{"compound": "monoclinic HfO2", "space_group": "P21/c", "system": "Ba on Hf's site next to Zr on Hf's site", "method": "HSE06", "remark": "the host may rearrange around Ba_Hf–Zr_Hf(+1); a lower state of Ba_Hf–Zr_Hf(+1) may be missing; the host may rearrange around Ba_Hf(+1); a lower state of Ba_Hf(+1) may be missing", "binding energy (Fermi level at the host's own trapped hole's level, energy cost of separating the pair) [eV]": -0.02}